Relaxed structures from a DFT study of Se on As's site at the As core of the 90° Shockley partial in GaAs (F-43m)

They can include metastable forms and reference structures, such as a clean host or a free molecule. Learned potentials proposed many of the starting structures, and made any amorphous part.

The defect in the dipole's cell (As287Ga288Se, charge -3), relaxed in r2SCAN:
576
Lattice="19.6274 -19.6999 0.0151 21.968 19.6999 -0.0305 0 0 16.0337" pbc="T T T"
As 20.438 -16.827 0.021
Ga 22.725 -15.999 0.019
As 15.695 -13.518 0.014
As 22.623 -13.543 0.013
Ga 18.009 -12.703 0.015
Ga 24.903 -12.682 0.004
As 10.981 -10.257 0.019
As 17.969 -10.242 0.013
As 24.865 -10.245 0.004
Ga 20.286 -9.429 0.011
As 20.313 -6.972 0.011
As 27.162 -7.014 0.001
Ga 22.63 -6.15 0.008
Ga 29.46 -6.226 0.012
Ga 8.59 -6.123 0.02
Ga 15.693 -6.135 0.005
As 29.447 -3.807 0.017
As 8.497 -3.664 0.022
As 15.817 -3.679 0.001
As 22.744 -3.695 0.007
As 36.199 -3.731 0.006
Ga 3.811 -2.872 0.02
Ga 18.178 -2.862 0.009
Ga 25.071 -2.87 0.009
As 18.523 -0.418 0.011
Ga 1.132 0.415 0.036
Ga 20.854 0.418 0.008
As 28.244 2.776 -0.008
As 21.15 2.869 0.006
As 35.472 2.878 -0.007
As 14.359 3.01 -0.004
Ga 30.673 3.521 0.049
Ga 23.498 3.687 0.013
Ga 37.777 3.721 -0.014
Ga 16.641 3.765 0.005
As 30.635 6.04 0.015
As 23.593 6.149 0.004
As 16.709 6.201 0.004
Ga 25.933 6.947 0.01
Ga 32.952 6.947 -0.001
Ga 19.005 7.004 -0.001
As 12.126 9.433 -0.012
As 25.953 9.416 0
As 19.019 9.452 -0.002
Ga 14.423 10.232 0.005
Ga 28.28 10.236 0.007
Ga 21.32 10.268 -0.005
As 14.39 12.668 0.024
As 21.277 12.723 -0.009
As 28.246 12.707 -0.006
Ga 16.664 13.52 -0.007
Ga 23.582 13.539 -0.01
As 23.475 15.995 -0.015
Ga 18.834 16.822 -0.018
Ga 31.725 -3.019 0.068
Se 31.502 -0.563 0.116
As 3.469 -0.418 0.089
Ga 27.957 0.302 0.062
Ga 7.912 0.399 0.064
Ga 13.875 0.63 0.277
Ga 11.636 0.619 1.312
Ga 12.168 -6.052 1.947
As 12.229 -3.568 1.857
As 10.97 2.942 1.902
Ga 8.708 7.029 1.95
As 16.988 -16.81 2.025
Ga 19.287 -15.987 2.026
As 19.173 -13.532 2.02
As 26.051 -13.499 1.994
Ga 14.509 -12.705 2.023
Ga 21.475 -12.717 2.017
As 21.431 -10.264 2.014
As 14.482 -10.232 2.013
As 28.307 -10.241 1.991
Ga 30.613 -9.461 2.004
Ga 9.816 -9.402 2.029
Ga 16.809 -9.413 2.02
Ga 23.73 -9.437 2.013
As 23.744 -6.993 2.013
As 30.59 -7.037 2.015
As 9.822 -6.906 2.018
As 16.837 -6.949 2.024
Ga 26.047 -6.184 2.01
Ga 32.871 -6.21 2.038
Ga 19.172 -6.141 2.019
As 26.116 -3.751 2.014
As 5.024 -3.679 2.032
As 19.294 -3.684 2.024
Ga 21.637 -2.855 2.014
Ga 28.398 -2.904 2.04
Ga 35.064 -2.892 2.014
Ga 14.67 -2.805 1.984
As 21.974 -0.411 2.006
As 34.85 -0.437 1.976
Ga 17.485 0.418 2.035
Ga 24.358 0.396 1.981
Ga 39.299 0.435 1.988
As 31.948 2.727 2.036
As 4.244 2.873 2.008
As 17.716 2.877 2.007
As 24.669 2.85 1.998
Ga 27.073 3.612 2.016
Ga 20.026 3.701 2.009
Ga 34.241 3.668 2.01
Ga 6.496 3.76 1.967
Ga 13.212 3.833 1.972
As 27.11 6.099 2.001
As 34.161 6.141 1.999
As 20.13 6.16 2.002
As 13.27 6.252 2.001
Ga 29.465 6.893 2.024
Ga 15.573 7.009 2.006
Ga 22.446 6.98 2.004
As 15.573 9.445 2.011
As 22.473 9.441 2
As 29.472 9.396 2.004
Ga 17.864 10.264 2
Ga 24.792 10.259 2
As 17.82 12.71 1.996
As 24.76 12.723 1.997
Ga 20.108 13.537 1.993
Ga 27.079 13.557 2.001
As 19.999 15.989 1.985
Ga 22.281 16.817 1.985
As 21.984 19.276 1.992
As 32.824 -3.777 2.087
Ga 7.341 -2.795 2.07
As 28.945 -0.563 2.091
As 15.196 -0.395 2.062
Ga 4.66 0.423 2.078
As 7.041 -0.339 2.211
Ga 32.505 0.272 2.204
As 11.747 -0.359 3.637
Ga 11.181 -2.749 3.917
Ga 9.86 3.813 3.931
As 9.85 6.244 3.945
As 20.445 -16.824 4.031
Ga 22.734 -15.994 4.031
As 15.697 -13.525 4.026
As 22.624 -13.542 4.022
Ga 18.01 -12.708 4.026
Ga 24.913 -12.713 4.013
As 10.98 -10.27 4.028
As 24.867 -10.268 4.013
As 17.972 -10.25 4.02
Ga 27.162 -9.452 4.002
Ga 13.298 -9.389 4.01
Ga 20.288 -9.434 4.019
As 20.315 -6.979 4.018
As 27.157 -7.025 4.013
As 13.313 -6.898 3.988
Ga 29.455 -6.242 4.024
Ga 15.667 -6.106 4.026
Ga 22.629 -6.15 4.017
Ga 8.667 -6.011 4.029
As 29.45 -3.842 4.028
As 22.74 -3.7 4.018
As 36.217 -3.729 4.008
As 15.76 -3.639 4.035
As 8.693 -3.5 4.036
Ga 3.782 -2.883 4.024
Ga 25.06 -2.875 4.022
Ga 18.142 -2.845 4.023
As 3.454 -0.425 4.027
As 25.387 -0.439 4.016
As 38.234 -0.411 4.003
Ga 27.772 0.261 4.05
Ga 1.135 0.419 4.014
Ga 14.044 0.402 4.05
Ga 20.847 0.418 4.025
Ga 35.912 0.425 3.976
As 28.206 2.743 4.02
As 14.285 2.878 3.959
As 21.16 2.87 4.006
As 35.468 2.87 4.013
As 7.578 3.002 3.996
Ga 30.656 3.456 4.048
Ga 16.581 3.695 4.003
Ga 23.509 3.683 3.998
Ga 37.771 3.715 4.005
As 30.632 6 4.021
As 16.681 6.152 4.006
As 23.605 6.152 3.999
Ga 32.943 6.93 4.006
Ga 12.139 7.039 4.001
Ga 18.983 6.973 4.004
Ga 25.946 6.961 3.995
As 19.006 9.427 4.001
As 25.974 9.438 3.997
As 12.127 9.464 4.003
Ga 14.426 10.254 4.011
Ga 21.308 10.253 4.002
Ga 28.309 10.274 3.999
As 14.395 12.686 4.02
As 21.266 12.709 3.998
As 28.306 12.766 3.997
Ga 16.671 13.526 4
Ga 23.569 13.528 3.997
As 23.454 15.984 3.993
Ga 18.848 16.826 3.993
Ga 31.678 -2.904 4.076
As 31.295 -0.511 4.146
As 18.497 -0.402 4.079
Ga 8.075 0.613 4.298
Ga 10.311 0.607 5.336
As 10.945 2.931 5.91
As 16.981 -16.82 6.044
Ga 19.282 -15.993 6.04
As 19.171 -13.536 6.033
As 26.048 -13.5 6.03
Ga 14.498 -12.713 6.024
Ga 21.475 -12.717 6.029
As 21.431 -10.262 6.025
As 14.476 -10.24 6.011
As 28.31 -10.249 6.003
Ga 30.61 -9.454 6.023
Ga 9.812 -9.407 6.027
Ga 16.805 -9.426 6.021
Ga 23.732 -9.431 6.015
As 16.837 -6.966 6.016
As 23.749 -6.986 6.021
As 30.597 -7.033 6.027
As 9.819 -6.911 6.03
Ga 19.169 -6.152 6.019
Ga 26.055 -6.169 6.016
Ga 32.88 -6.212 6.042
Ga 12.162 -6.055 6.011
As 32.833 -3.788 6.047
As 4.998 -3.71 6.019
As 19.287 -3.698 6.016
As 26.137 -3.734 6.028
As 12.215 -3.566 6.01
Ga 21.623 -2.868 6.016
Ga 28.42 -2.863 6.012
Ga 35.068 -2.894 6.002
Ga 7.301 -2.816 6.018
As 28.924 -0.506 6.046
As 21.941 -0.422 6.019
As 34.841 -0.443 5.959
Ga 24.266 0.413 5.993
Ga 39.325 0.426 6.011
As 4.239 2.876 6.023
As 17.694 2.872 6.013
As 24.64 2.861 6.005
Ga 13.236 3.727 5.972
Ga 20.019 3.688 6.006
Ga 27.029 3.652 5.984
Ga 34.224 3.65 6.028
Ga 6.501 3.76 6.026
As 27.092 6.126 6.001
As 34.152 6.128 6.01
As 13.259 6.176 5.988
As 20.126 6.151 6.007
Ga 29.448 6.909 5.998
Ga 8.712 7.016 5.966
Ga 15.554 6.986 6.006
Ga 22.445 6.967 6.002
As 15.565 9.431 6.011
As 22.469 9.429 6.003
As 29.465 9.407 6.002
Ga 17.862 10.247 6.003
Ga 24.789 10.243 6
As 17.823 12.692 5.997
As 24.75 12.706 5.998
Ga 20.109 13.532 6.003
Ga 27.066 13.533 5.995
As 20.005 15.986 5.999
Ga 22.288 16.82 6.004
As 22.031 19.285 6.013
Ga 14.624 -2.777 6.062
As 6.756 -0.403 6.1
Ga 32.453 0.289 6.146
Ga 4.477 0.411 6.066
Ga 17.307 0.426 6.077
As 31.914 2.747 6.094
As 14.914 -0.326 6.202
As 10.2 -0.385 7.642
Ga 10.805 -2.775 7.918
Ga 27.654 0.341 7.882
Ga 9.876 3.779 7.93
As 20.446 -16.827 8.045
Ga 22.73 -15.996 8.039
As 15.678 -13.537 8.034
As 22.629 -13.538 8.032
Ga 17.995 -12.714 8.035
Ga 24.908 -12.675 8.022
As 10.971 -10.271 8.036
As 17.96 -10.253 8.031
As 24.874 -10.235 8.02
Ga 13.3 -9.426 8.017
Ga 20.278 -9.436 8.028
Ga 27.177 -9.429 8.006
As 20.303 -6.98 8.029
As 27.187 -6.992 8.016
As 13.339 -6.949 7.994
Ga 22.619 -6.155 8.024
Ga 29.49 -6.195 8.027
Ga 8.589 -6.123 8.034
Ga 15.685 -6.141 8.023
As 29.52 -3.762 8.013
As 36.209 -3.769 7.996
As 8.497 -3.664 8.038
As 15.809 -3.684 8.018
As 22.719 -3.702 8.029
Ga 3.812 -2.876 8.04
Ga 18.167 -2.866 8.024
Ga 25.036 -2.871 8.011
As 18.508 -0.421 8.024
As 25.307 -0.426 8.015
As 38.228 -0.432 8.011
Ga 20.83 0.421 8.01
Ga 35.902 0.361 7.966
As 28.138 2.796 8.002
As 35.447 2.813 8.022
As 7.635 2.88 8.005
As 21.145 2.87 8.016
As 14.362 3.008 8.01
Ga 30.56 3.548 8.031
Ga 23.492 3.689 8.007
Ga 37.748 3.701 8.019
Ga 16.644 3.765 8.017
As 30.596 6.056 8.016
As 9.844 6.212 7.963
As 16.71 6.203 8.014
As 23.591 6.15 8.012
Ga 32.927 6.928 8.007
Ga 12.141 6.995 7.99
Ga 19.008 7.001 8.013
Ga 25.93 6.952 8.008
As 12.132 9.422 7.995
As 19.019 9.449 8.012
As 25.95 9.419 8.01
Ga 14.423 10.238 8.017
Ga 28.28 10.232 8.009
Ga 21.322 10.262 8.009
As 14.387 12.673 8.034
As 21.277 12.716 8.008
As 28.246 12.704 8.005
Ga 16.671 13.495 8
Ga 23.583 13.533 8.008
As 23.476 15.989 8.006
Ga 18.836 16.806 8.003
Ga 31.818 -3.001 8.122
As 3.478 -0.421 8.117
Ga 1.147 0.414 8.074
Ga 7.912 0.398 8.081
Ga 13.88 0.627 8.291
As 32.319 -0.622 8.497
Ga 11.639 0.617 9.326
As 34.626 -0.573 9.823
As 12.227 -3.569 9.874
As 28.645 -0.467 9.935
As 10.972 2.939 9.917
As 16.99 -16.823 10.039
Ga 19.288 -15.989 10.044
As 19.171 -13.535 10.036
As 26.05 -13.505 10.01
Ga 14.459 -12.757 10.035
Ga 21.475 -12.715 10.033
As 14.455 -10.27 10.029
As 21.433 -10.261 10.029
As 28.304 -10.255 10.005
Ga 30.614 -9.499 10.012
Ga 9.811 -9.402 10.041
Ga 16.787 -9.438 10.036
Ga 23.734 -9.43 10.027
As 30.597 -7.081 10.013
As 16.821 -6.968 10.041
As 23.753 -6.982 10.025
As 9.82 -6.905 10.034
Ga 19.156 -6.154 10.035
Ga 26.06 -6.168 10.016
Ga 12.166 -6.053 9.963
As 19.272 -3.695 10.044
As 26.135 -3.719 10.012
Ga 35.082 -2.971 10.007
Ga 21.608 -2.862 10.031
Ga 28.445 -2.925 10.009
Ga 14.668 -2.806 10.002
As 21.887 -0.411 10.043
Ga 24.224 0.424 10.014
Ga 39.285 0.42 10.021
As 4.249 2.869 10.026
As 17.718 2.877 10.023
As 24.624 2.865 10.022
Ga 34.141 3.541 10.009
Ga 20.029 3.701 10.028
Ga 27.012 3.654 10.013
Ga 6.498 3.756 9.984
Ga 13.215 3.829 9.988
As 27.086 6.128 10.022
As 34.094 6.054 10.008
As 13.273 6.247 10.015
As 20.131 6.16 10.021
Ga 29.441 6.915 10.029
Ga 8.707 7.018 9.964
Ga 15.575 7.004 10.02
Ga 22.449 6.977 10.021
As 15.574 9.44 10.023
As 22.474 9.438 10.018
As 29.463 9.41 10.019
Ga 17.866 10.257 10.019
Ga 24.794 10.253 10.018
As 17.82 12.703 10.015
As 24.761 12.718 10.015
Ga 20.109 13.527 10.012
Ga 27.081 13.55 10.017
As 19.999 15.978 10.006
Ga 22.28 16.811 10.007
As 21.976 19.27 10.022
Ga 32.879 -6.28 10.086
As 32.841 -3.862 10.143
As 5.027 -3.684 10.05
Ga 7.343 -2.797 10.087
As 15.197 -0.396 10.082
Ga 4.668 0.42 10.1
Ga 17.486 0.418 10.056
As 31.689 2.732 10.082
As 7.047 -0.341 10.23
Ga 30.933 0.349 10.242
As 11.749 -0.359 11.654
Ga 11.182 -2.749 11.935
Ga 35.718 0.391 11.914
Ga 9.862 3.807 11.947
As 20.45 -16.828 12.044
Ga 22.737 -15.997 12.045
As 15.676 -13.547 12.034
As 22.622 -13.546 12.036
Ga 17.996 -12.721 12.036
Ga 24.911 -12.72 12.028
As 10.975 -10.27 12.04
As 17.964 -10.261 12.034
As 24.86 -10.276 12.027
Ga 27.155 -9.473 12.014
Ga 13.294 -9.394 12.024
Ga 20.281 -9.441 12.032
As 20.311 -6.984 12.032
As 27.142 -7.046 12.02
As 13.31 -6.902 12.003
Ga 29.452 -6.33 12.013
Ga 22.625 -6.153 12.027
Ga 15.664 -6.11 12.043
Ga 8.668 -6.011 12.046
As 29.43 -3.926 11.996
As 22.732 -3.701 12.026
As 36.21 -3.741 12.035
Ga 3.784 -2.886 12.042
Ga 25.051 -2.878 12.017
Ga 18.135 -2.847 12.046
As 3.455 -0.428 12.046
As 25.311 -0.426 12.019
As 38.11 -0.425 11.975
Ga 1.136 0.415 12.032
Ga 27.632 0.365 11.955
As 28.146 2.802 12.04
As 35.426 2.845 12.002
As 14.286 2.878 11.978
As 21.153 2.873 12.036
As 7.58 2.998 12.013
Ga 16.584 3.694 12.022
Ga 23.499 3.694 12.034
Ga 37.753 3.692 11.998
As 9.85 6.237 11.961
As 16.682 6.151 12.023
As 23.601 6.159 12.028
Ga 32.936 6.931 12.016
Ga 12.14 7.026 12.018
Ga 18.984 6.973 12.025
Ga 25.942 6.965 12.031
As 12.127 9.449 12.02
As 19.005 9.428 12.023
As 25.973 9.441 12.024
Ga 14.433 10.218 12.037
Ga 21.309 10.25 12.022
Ga 28.307 10.275 12.024
As 21.266 12.706 12.018
As 28.306 12.766 12.017
Ga 16.671 13.512 12.025
Ga 23.57 13.524 12.016
As 23.456 15.98 12.012
Ga 18.838 16.821 12.004
As 15.755 -3.642 12.055
As 8.695 -3.501 12.053
Ga 31.65 -3.048 12.129
As 18.481 -0.402 12.113
Ga 14.046 0.403 12.069
Ga 20.824 0.423 12.077
Ga 30.572 3.576 12.086
As 30.598 6.072 12.06
As 14.406 12.644 12.06
Ga 8.079 0.61 12.316
As 31.112 -0.653 12.527
Ga 10.314 0.606 13.355
As 28.873 -0.62 13.796
As 10.946 2.93 13.93
As 16.976 -16.819 14.037
Ga 19.281 -15.997 14.043
As 19.167 -13.539 14.043
As 26.046 -13.504 14.046
Ga 14.508 -12.705 14.038
Ga 21.471 -12.721 14.041
As 21.427 -10.266 14.039
As 28.304 -10.258 14.018
As 14.48 -10.235 14.025
Ga 30.607 -9.471 14.038
Ga 9.815 -9.404 14.046
Ga 16.809 -9.423 14.037
Ga 23.728 -9.439 14.03
As 30.585 -7.05 14.044
As 16.841 -6.963 14.031
As 23.742 -6.992 14.032
As 9.821 -6.909 14.047
Ga 26.049 -6.193 14.027
Ga 12.164 -6.054 14.028
Ga 19.174 -6.15 14.036
As 26.107 -3.751 14.025
As 5 -3.71 14.037
As 19.295 -3.695 14.033
As 12.215 -3.565 14.027
Ga 28.417 -3.022 13.989
Ga 21.633 -2.865 14.037
Ga 35.053 -2.919 14.033
Ga 7.303 -2.817 14.036
As 34.803 -0.458 13.994
Ga 39.265 0.422 13.987
As 4.239 2.874 14.039
As 17.693 2.873 14.036
As 24.641 2.865 14.043
Ga 13.235 3.727 13.992
Ga 20.017 3.691 14.035
Ga 34.245 3.684 14.029
Ga 6.501 3.757 14.042
As 27.095 6.121 14.041
As 13.258 6.176 14.01
As 20.124 6.153 14.03
As 34.158 6.151 14.02
Ga 8.71 7.009 13.981
Ga 15.557 6.976 14.028
Ga 22.443 6.97 14.031
As 15.57 9.417 14.039
As 22.469 9.431 14.026
As 29.463 9.418 14.036
Ga 24.789 10.245 14.026
Ga 17.861 10.251 14.027
As 17.821 12.701 14.028
As 24.751 12.706 14.019
Ga 20.108 13.537 14.02
Ga 27.067 13.533 14.015
As 19.999 15.994 14.013
Ga 22.284 16.824 14.015
As 21.993 19.285 14.008
Ga 32.876 -6.258 14.068
As 32.828 -3.826 14.095
Ga 14.623 -2.776 14.082
As 6.758 -0.404 14.118
As 21.967 -0.419 14.053
Ga 4.48 0.41 14.08
Ga 17.301 0.428 14.107
Ga 24.302 0.417 14.058
As 31.933 2.791 14.067
Ga 27.026 3.644 14.055
Ga 29.444 6.927 14.06
As 14.909 -0.325 14.225
Ga 32.523 0.379 14.18
As 10.2 -0.386 15.661
Ga 10.805 -2.776 15.936
Ga 9.875 3.782 15.948
Ga 13.311 -9.415 16.033
Ga 27.166 -9.445 16.022
As 13.346 -6.94 16.01
As 25.506 -0.44 15.99
As 38.208 -0.414 16.011
Ga 35.89 0.434 15.999
As 7.634 2.882 16.022
As 9.842 6.215 15.982
Ga 12.138 7.003 16.011
